{"compound": "amorphous-phase InGaZnO4", "system": "O atom (bonded to 1 In, 1 Ga and 2 Zn; 2.56 Å from the defect) at an O vacancy holding one H (charge -1; as H on metal; the missing O was bonded to 3 In and 1 Ga; nearest metals Ga at 2.0 Å, Ga at 2.2 Å, In at 2.3 Å, In at 2.3 Å and In at 2.9 Å)", "method": "HSE06 on r2SCAN geometries", "remark": "such values missed their lab check; a learned potential made the glass; metals trap two of the electrons, and in HSE06 such forms are almost never as stable as charge +1; includes a lasting rearrangement of the glass", "C_Q(¹⁷O) [MHz]": 3.14}